Simulation summary

formula & symmetry & method & calculated bandgap energy [eV] \\
\hline
Ag2PbGeO4 & I222 & PBEsol & 0.57 \\